compound, symmetry, system, functional, result
alpha-Mg2C3, -, applied [001]–[010] shear of +2.25%, PBEsol, lowest optical phonon at the zone centre (negative if imaginary) 99.56 cm⁻¹; mean electronic relative permittivity 5.597; long-wavelength refractive index (mean over directions) 2.366
CdTiO3, R3c, in the MgTiO3 lattice, PBEsol, lowest optical phonon at the zone centre (negative if imaginary) 97.11 cm⁻¹; mean electronic relative permittivity 6.617; long-wavelength refractive index (mean over directions) 2.572; birefringence (extraordinary less ordinary index) -0.023